compound & symmetry & case & functional & remark & net magnetic moment [μB/atom] \\
\hline
NbVMn$_{2}$ & P4/mmm & (110) facet, 6.2 Å film & PBEsol & doubtful & 0.32 \\
Ag$_{2}$CrGaF$_{8}$ & Cmmm & - & HSE06 & - & 0.25 \\